Calculated properties

Calculations on BaMg2O8P2 (R-3, rhombohedral) (temperature: 300) with HSE06 yield a HSE06 κph(300 K) along the crystallographic c axis from the Peierls–Boltzmann equation of 1.74 W m⁻¹ K⁻¹.
With r²SCAN, Reuss's bound at 300 K, we obtain for AuPd2Ti2 (Cmcm, orthorhombic) a BR (300 K, r2SCAN) of 157.9 GPa.
Calculations on Zn3Al2S6 (R3) with r²SCAN+rVV10 yield a D_calc of 3.28 g cm⁻³, an energy relative to the most stable decomposition products of 38 meV atom⁻¹ and a cohesive energy (E_coh) of 3.91 eV atom⁻¹.
With r²SCAN+rVV10, we obtain for Cd2PSb3Sn2 (C2, monoclinic) a shear modulus of 22 GPa and a Young's modulus of elasticity of 58 GPa.
Calculations on the (110) surface plane of full-Heusler Fe2SiTi (NSP calculation) with r²SCAN+rVV10 yield a surface energy of 3.4 J/m2.
With r2SCAN, we obtain for AgZnGaS3 (Cc) a volume of 21 Å3/atom.
With r2SCAN, we obtain for the (20-21) surface of Hf9W4Se (P63/mmc) a surface energy of 2.2 J/m2.
Calculations on RbInTe2 (I4/mcm) with r2SCAN yield a bulk modulus B of 18 GPa.
Calculations on In2Te3 (Imm2) with HSE06 yield a theoretical E_gap of 0.9 eV. When In2Te3 (α, F-43m) is measured, the band gap is 1.1 eV (298 K).
Calculations on SSi (Pnma, orthorhombic) with r2SCAN yield a volume of 20 Å3/atom.
With perturbation theory (r²SCAN), we obtain for Mg4N4Ti (P-1, triclinic) an ε∞ used in AMSET of 5.4.
With HSE06, we obtain for tetragonal MoNiO6Sr2 (temperature: 300) (remark: without scattering by spins) a HSE06 BTE lattice thermal conductivity κL in the best-conducting direction at room temperature of 2.54 W m⁻¹ K⁻¹, a directionally averaged lattice thermal conductivity κL of the isotopically pure crystal at room temperature from the HSE06 phonon BTE of 2.37 W m⁻¹ K⁻¹, a phonon thermal conductivity along a at room temperature from the BTE with HSE06 force constants of 2.27 W m⁻¹ K⁻¹, a HSE06-BTE κl ∥ b at room temperature of 2.27 W m⁻¹ K⁻¹ and a HSE06 κph(300 K) along the crystallographic c axis from the Peierls–Boltzmann equation of 2.54 W m⁻¹ K⁻¹.
Calculations on O4Se3Sm4 (Amm2, orthorhombic) with r²SCAN+rVV10 (remark: 4f moments left out) yield a net magnetic moment μ of 0.0 μ_B/atom.
With r2SCAN, we obtain for the (131) surface plane of GaTi3Zn2 (Cmmm, orthorhombic) a work function Φ of 4.3 eV.
Calculations on CoNiSi (Pnma, orthorhombic) with r²SCAN, for the best-conducting or the mean polarisation (remark: above a zero of ε1 at 0.62 eV that is too damped to count) yield a lowest plasmon energy (best-conducting or mean polarization) of 21.69 eV.
Calculations on defect chalcopyrite Al2HgTe4 with r2SCAN yield a D_calc of 5.51 g cm⁻³, an energy relative to the most stable decomposition products of -22 meV atom⁻¹ and a cohesive energy (E_coh) of 2.87 eV atom⁻¹. When it is measured, the density is 5.81 g/cm³ (defect chalcopyrite, structure assignment uncertain).
Calculations on O4PbSn (I-4, tetragonal) with r2SCAN yield a heat of formation of -1.0 eV atom⁻¹.
Calculations on Ge4La3Pd4 (Immm, orthorhombic) with r2SCAN yield a volume of 21 Å3/atom.
Calculations on the (111) surface plane of N3SrW (C2/m, monoclinic) with r2SCAN yield an ionisation energy of 4.2 eV.
With r²SCAN+U, we obtain for O7Sm2V2 (Fd-3m, cubic) a D_calc of 6.55 g cm⁻³ and an energy relative to the most stable decomposition products of 81 meV atom⁻¹.
Calculations on BPd2 (Pnnm, orthorhombic) with r2SCAN yield a net magnetic moment μ of 0.0 μ_B/atom.
With r²SCANh, we obtain for orthorhombic O5TiY2 (Pnma, orthorhombic) (remark: without LO-TO splitting) an ω_max(Γ) of 876 cm-1.
Calculations on CsNO2 (P3121, trigonal) with rev-vdW-DF2 yield a volume of 20 Å3/atom.
Calculations on Be2La2O5 (C2/c, monoclinic) with r2SCAN yield a lattice thermal conductivity along the most conductive direction at room temperature (BTE, r2SCAN) of 3.02 W m⁻¹ K⁻¹.